* rhombohedral Cd2In3AlO8 (space group R-3m, rhombohedral): PET-OMAD-S (machine-learned potential) shear modulus (Hill average) 40.75 GPa, Young's modulus (Hill average) 111.6 GPa, elastic constant C11 215.5 GPa, elastic constant C12 129.4 GPa, elastic constant C13 96.27 GPa, elastic constant C33 207.0 GPa